When the reaction O-H* + WF6 → O-WF5* + HF at a full inhibitor layer of (dimethylamino)trimethylsilane (bound by SiMe3(NMe2) + H* → SiC3H9* + C2H7N; 2.8 per nm²) on amorphous SiO₂ with 4.1 OH/nm² (1.45 nm² periodic slab, gas held at 10 Pa) is calculated with transition-state theory on ωB97M-V//r²SCAN+rVV10 (remark: not checked against measurements; one patch of a glass that a learned potential made; the slab has a lower form; with estimated vibrations), the log10(net TOF / s⁻¹) at 250 °C, without competing reactions is -16.0, the log10(net TOF / s⁻¹) at 400 °C, without competing reactions is -12.7 and the log10(net TOF / s⁻¹) at 550 °C, without competing reactions is -10.6.
When the reaction [C2H3O2]* + HfCp(OMe)3 → OMe* + [C2H3O2]Hf(C5H5)(OMe)2 (HfCp(OMe)3 = (cyclopentadienyl)trimethoxohafnium) at a full inhibitor layer of acetic acid (bound by AcOH + NH2* → C2H3O2* + NH3; 4.3 per nm²), less one molecule per cell, on amorphous Si₃N₄ film surface with NH₂ and NH site densities of 4.3 and 4.3 nm⁻², respectively (1.16 nm² periodic slab, gas held at 10 Pa) is calculated with transition-state theory on optB88-vdW//r²SCAN+rVV10 (remark: not checked against measurements; its edge-sharing tetrahedra may be unusually reactive; one patch of a glass that a learned potential made; the slab has a lower form; with estimated vibrations), the log10(net TOF / s⁻¹) at 150 °C, without competing reactions is -13.2, the log10(net TOF / s⁻¹) at 250 °C, without competing reactions is -11.9 and the log10(net TOF / s⁻¹) at 350 °C, without competing reactions is -11.0.